First-principles data

Within r2SCAN, Pt2Ag4Au3 (C2/m, monoclinic) is found to have a reflectance (450 nm) of 53 %, a reflectance (550 nm) of 61 %, a reflectance (633 nm) of 64 % and a reflectance (650 nm) of 65 %.